First-principles data

Task: estimate the r²SCAN result for AuCsTe2Se [C2/c, no. 15].
Answer: lattice parameter along the a axis 6.957 Å, lattice parameter b 13.65 Å and c 8.273 Å

Task: estimate the r²SCAN result for IrRu5Ti6 [Immm, no. 71].
Answer: lattice parameter along the a axis 4.340 Å, lattice parameter b 6.141 Å and c 13.02 Å

Task: estimate the r²SCAN result for a Zn atom occupying a Si lattice site (ZnSi) (10-fold site) in W3Si4 [I4/mmm, no. 139] (2.78% Zn substitution).
Answer: lattice parameter along the a axis 3.182 Å, c 19.03 Å, average distance from the dopant site to its 10 nearest neighbors 2.632 Å and relative variation of the volume per atom 0.145 %

Q: What does r²SCAN give for SnSr4O6 [R-3c, no. 167]?
A: The lattice parameter along the a axis is 9.895 Å and the c is 12.04 Å.

Task: estimate the r²SCAN result for Ga substituting for Al (site 1 of 2) in TiCoAl [P63/mmc] (1 in 12).
Answer: lattice parameter along the a axis 4.171 Å, c 10.71 Å, average distance from the dopant site to its 14 nearest neighbors 2.727 Å and relative variation of the volume per atom -0.064 %

Task: estimate the PBEsol result for a slab model of the (11-20) surface of Ag3Pt (around 8 Å thick, {110} surface in the parent cubic setting).
Answer: lattice parameter along the a axis 4.860 Å, lattice parameter b 9.549 Å, average distance from each atom to its closest neighbor 2.732 Å and vertical height h between the lowest and highest atoms 7.036 Å

Task: estimate the r²SCAN result for ordered In0.5Al0.5As0.5Sb0.5 [P3m1, no. 156].
Answer: lattice parameter along the a axis 4.333 Å, c 7.114 Å, calculated density 4.859 g cm⁻³, average distance from each atom to its closest neighbor 2.564 Å and average bond length from Al to its 4 closest atoms 2.614 Å

Task: estimate the HSE06 result for ordered K1.5Na1.5Bi [P3m1, no. 156].
Answer: lattice parameter along the a axis 5.660 Å, c 10.87 Å, calculated density 3.327 g cm⁻³, average distance from each atom to its closest neighbor 3.403 Å and minimum distance between any two atoms 3.268 Å

Task: estimate the r²SCAN result for RhZrAs [F-43m, no. 216].
Answer: lattice parameter along the a axis 6.075 Å

Q: What does rVV10 give for a Ga atom occupying a Pt lattice site (GaPt) in PtBr2I2 [P-1, no. 2] (site fraction 1/6)?
A: The lattice parameter along the a axis is 6.844 Å, the lattice parameter b is 7.130 Å, the c is 7.161 Å, the average distance from the dopant site to its 6 nearest neighbors is 2.935 Å and the relative variation of the volume per atom is 1.067 %.

Q: What does r²SCAN give for a Cu atom occupying a Fe lattice site (CuFe) in Fe4NbTi [F-43m, no. 216] (site fraction 1/16) (remark: doubtful)?
A: The lattice parameter along the a axis is 6.852 Å, the average distance from the dopant site to its 6 nearest neighbors is 2.454 Å and the relative variation of the volume per atom is -0.189 %.

Task: estimate the r²SCAN result for Ru2Ge3 [P-4c2, no. 116].
Answer: lattice parameter along the a axis 5.737 Å and c 9.275 Å
In the lab, it shows a = 5.709 Å (tetragonal Ru2Si3 type, x-ray diffraction).

Task: estimate the r²SCAN result for Sn substituting for Ti in TiVO3 [R-3] (1 in 8).
Answer: lattice parameter along the a axis 5.086 Å, c 14.00 Å, average distance from the dopant site to its 6 nearest neighbors 2.066 Å and relative variation of the volume per atom 1.583 %

Q: What does r²SCAN give for a Zr atom occupying an Au lattice site (ZrAu) in α-AuTi (site fraction 1/16)?
A: The lattice parameter along the a axis is 3.345 Å, the c is 6.073 Å, the average distance from the dopant site to its 14 nearest neighbors is 3.028 Å and the relative variation of the volume per atom is 0.956 %.

Q: What does r²SCAN give for Al2CoPt3Pd3 [Cm, no. 8] (remark: doubtful: the run may have ended in a false, metastable or unconverged electronic or spin state)?
A: The lattice parameter along the a axis is 10.65 Å, the lattice parameter b is 4.027 Å, the c is 8.027 Å and the β (conventional cell) is 131.5 degrees.

Q: What does PBEsol give for ordered ZnSe0.375Te0.625 [Cm, no. 8]?
A: The lattice parameter along the a axis is 28.34 Å, the lattice parameter b is 4.172 Å and the c is 7.219 Å.

Q: What does r²SCAN give for Cl on a lattice site (ClC) in diamond (carbon) (site fraction 1/54)?
A: The lattice parameter along the a axis is 3.611 Å, the average distance from the dopant site to its 4 nearest neighbors is 1.893 Å and the relative variation of the volume per atom is 4.037 %.

Task: estimate the r²SCAN result for a Ru atom occupying a Zr lattice site (RuZr) in c-trizirconium tetranitride [I-43d, no. 220] (site fraction 1/12).
Answer: lattice parameter along the a axis 6.774 Å, average distance from the dopant site to its 8 nearest neighbors 2.323 Å and relative variation of the volume per atom -0.159 %

Task: estimate the r²SCAN result for a S atom occupying a Cl lattice site (SCl) in H4MnO2Cl2 [C2/m, no. 12] (site fraction 1/8) (remark: not the ground state).
Answer: lattice parameter along the a axis 7.352 Å, lattice parameter b 8.590 Å, c 3.659 Å, average distance from the dopant site to its 2 nearest neighbors 2.196 Å and relative variation of the volume per atom -1.736 %

Q: What does r²SCAN give for VH4O2Cl2 [C2/m, no. 12] (remark: not the ground state)?
A: The lattice parameter along the a axis is 7.240 Å, the lattice parameter b is 8.786 Å and the c is 3.628 Å.

Q: What does r²SCAN give for S substituting for As (site 3 of 3) in In8P4As3Sb [P3m1] (1 in 9)?
A: The lattice parameter along the a axis is 4.288 Å, the c is 28.06 Å, the average distance from the dopant site to its 4 nearest neighbors is 2.662 Å and the relative variation of the volume per atom is 0.142 %.

Q: What does r²SCAN give for Ti substituting for Sc in Li2ScMnS4 [P2/m] (1 in 4)?
A: The lattice parameter along the a axis is 6.193 Å, the lattice parameter b is 3.632 Å, the c is 6.367 Å, the average distance from the dopant site to its 6 nearest neighbors is 2.448 Å and the relative variation of the volume per atom is -0.605 %.

Task: estimate the PBEsol result for a slab model of the (110) surface of AuMgSr2 (~8 Å thick, indexed on the ordered crystal's axes).
Answer: lattice parameter along the a axis 5.380 Å, lattice parameter b 8.466 Å, average distance from each atom to its closest neighbor 3.237 Å and vertical height h between the lowest and highest atoms 5.479 Å

Q: What does r²SCAN give for InAg2Au [P-3m1, no. 164]?
A: The lattice parameter along the a axis is 3.061 Å and the c is 9.319 Å.